Computed values

Compound & Space group & Functional & Result \\
\hline
cesium cerium gold selenide CsCeAuSe3 & Cmcm, orthorhombic & r2SCAN+rVV10 & density ρ 6.55 g/cm³; formation energy with respect to competing phases -26 meV atom⁻¹; cohesive energy 4.26 eV/atom \\
lithium copper silicide LiCuSi & P63/mmc, hexagonal & r2SCAN & density ρ 4.25 g/cm³; cohesive energy 3.53 eV/atom; DOS at the Fermi level 0.24 per eV per atom \\
lithium zirconium nitride Li7ZrN2 & P-3m1, trigonal & r2SCAN & density ρ 1.70 g/cm³; formation energy with respect to competing phases 81 meV atom⁻¹; cohesive energy 3.21 eV/atom; DOS at the Fermi level 0.26 per eV per atom \\
Cs2KAgCl6 & Fm-3m & r2SCAN+rVV10 & density ρ 3.33 g/cm³; formation energy with respect to competing phases 70 meV atom⁻¹; cohesive energy 2.95 eV/atom \\